First-principles data

We ran CCSD(T) with measured sublimation enthalpies on the reaction Ru(cymene)(chd)(g) + 2/3 O3(g) → Ru(s) + cyclo[C(C(CH2)(CH3))CHCHC(CH3)CHCH](g) + C6H6(g) + 2 H2O(g) (chd: 1,3-cyclohexadiene, cymene: p-cymene) and found that its reaction enthalpy at 298 K is -5.52 eV. When the reaction MoF6(g) + 14 SiHCl3(g) → MoSi2(s) + 21/2 SiCl4(g) + 3/2 SiF4(g) + 7 H2(g) is calculated with ωB97M(2) with measured sublimation enthalpies and rev-vdW-DF2's formation energy of the solid (remark: the same calculation in ωB97M-V missed its lab check), the reaction enthalpy at 298 K is -9.50 eV. When the reaction Co(acac)2(g) + 0.6735 SiH(CH3)3(g) → Co(s) + 0.6735 Si(CH3)3(OC(CH3)(CHC(CH3)(O)))(g) + 0.9388 CHCCHCO(g) + 6/7 CO2(g) + 2.02 CH4(g) (acac: acetylacetonate) is calculated with ωB97M-V with measured sublimation enthalpies (remark: this method missed its lab check), the reaction enthalpy at 298 K is 1.77 eV. When the reaction Ir(C2H4)2Cp(g) + 15/7 AlH(CH3)2(g) → IrAl(s) + 8/7 AlCp(g) + 2 C2H4(g) + 25/7 CH4(g) is calculated with CCSD(T) with measured sublimation enthalpies and rev-vdW-DF2's formation energy of the solid, the reaction enthalpy at 298 K is -3.42 eV. When the reaction ScCp2Cl(g) + 4 Al(CH3)3(g) → Al3Sc(s) + AlCl(g) + 22/5 CpH(g) + 49/5 H2(g) is calculated with CCSD(T) with measured sublimation enthalpies and rev-vdW-DF2's formation energy of the solid, the reaction enthalpy at 298 K is 8.98 eV. When the reaction Rh(CH2CHCH2)(CO)2(g) + 7/2 H2(g) → Rh(s) + 2 CO(g) + 3 CH4(g) is calculated with CCSD(T) with measured sublimation enthalpies, the reaction enthalpy at 298 K is -2.61 eV. When the reaction WO2Cl2(g) + 3/2 Si2H6(g) → W(s) + SiCl2(g) + 2 SiO(g) + 9/2 H2(g) is calculated with CCSD(T) with measured sublimation enthalpies, the reaction enthalpy at 298 K is 2.68 eV. When the conversion of gaseous Ni(CH<sub>2</sub>CHCH<sub>2</sub>)<sub>2</sub> + 3 Al(CH<sub>3</sub>)<sub>3</sub> + 5/2 H<sub>2</sub> into solid NiAl and gaseous 2 Al(CH<sub>2</sub>CHCH<sub>2</sub>)(CH<sub>3</sub>)<sub>2</sub> + 5 CH<sub>4</sub> is calculated with CCSD(T) with measured sublimation enthalpies and rev-vdW-DF2's formation energy of the solid, the reaction enthalpy at 298 K is -4.71 eV. We ran ωB97M(2) with measured sublimation enthalpies and rev-vdW-DF2's formation energy of the solid on the reaction TiCpCl3(g) + 7/4 Si2H6(g) → TiSi2(s) + 3/2 SiCl2(g) + 5/2 C2H2(g) + 21/4 H2(g) (remark: the same calculation in ωB97M-V missed its lab check) and found that its reaction enthalpy at 298 K is 6.70 eV. When the reaction Ni(iPr-dad)2(g) + 10 CH3CH2OH(g) → Ni(s) + 10 CH2CHOH(g) + 4 HCN(g) + 12 CH4(g) (iPr-dad: 1,4-diisopropyl-1,4-diazabutadiene) is calculated with ωB97M(2) with measured sublimation enthalpies (remark: the same calculation in ωB97M-V missed its lab check), the reaction enthalpy at 298 K is 8.08 eV. When the reaction 5 Ti(CH3)Cl3(g) + 27 SiHCl3(g) → Ti5Si3(s) + 24 SiCl4(g) + 11 H2(g) + 5 CH4(g) is calculated with CCSD(T) with measured sublimation enthalpies and rev-vdW-DF2's formation energy of the solid, the reaction enthalpy at 298 K is -4.84 eV. We ran ωB97M(2) with measured sublimation enthalpies and rev-vdW-DF2's formation energy of the solid on the reaction 5 Mo((CH3)3CN)2(N(CH3)2)2(g) + 3 SiH3CH3(g) → Mo5Si3(s) + 10 CH3C(CH2)CH3(g) + 3 CH3NCH2(g) + 17 HCN(g) + 28 H2(g) (remark: the same calculation in ωB97M-V missed its lab check) and found that its reaction enthalpy at 298 K is 29.05 eV.